We ran LAK on r2SCAN geometries on an In atom (bonded to 6 O; 2.74 Å from the defect) at interstitial H (charge +1; as a hydroxyl; nearest metals Zn at 2.5 Å, In at 2.5 Å, Ga at 2.5 Å, Zn at 2.6 Å and In at 2.7 Å) in non-crystalline In–Ga–Zn oxide with [In]:[Ga]:[Zn] = 1:3:2 (remark: such values missed their lab check, which had only other elements; a learned potential made the glass) and found that its indium-115 quadrupolar coupling C_Q is -198 MHz.